| Compound | Symmetry | Case | Theory | Result |
|---|---|---|---|---|
| CaTi2O5 | Pmmn | - | r2SCAN | theoretical density 3.50 g cm⁻³; E_compound − E_competing phases 24 meV per atom; cohesive energy 6.58 eV per atom |
| gamma′-Fe3PtN(100) slab | - | - | r2SCAN | r2SCAN-calculated oxygen adsorption energy ΔE_O 0.039 eV |
| Tc5Si3(321) slab | I4/mcm | - | PBEsol | work function 4.67 eV |
| ZrMoN | P4/nmm | interstitial He | r2SCAN | E_bind (single He interstitial) -3.99 eV; volume occupied by a single inserted He atom 5.0 Å^3; change in total magnetic moment of the cell on adding one He atom 0.00 μ_B |